Computed values

Within r2SCAN meta-GGA, PdGeTe (Pca21) is found to have a ΔHf of -0.3 eV per atom.
Within r2SCAN meta-GGA, Ni₂SiP (Pmmn, #59) is found to have a ΔHf of -0.4 eV per atom.
NpPuN₃ (C2/m, #12) was studied in r2SCAN meta-GGA, where its ΔHf equals -1.4 eV per atom.
Within r2SCAN meta-GGA, Nb₂Pd₈In (C2/m, #12) is found to have a ΔHf of -0.4 eV per atom.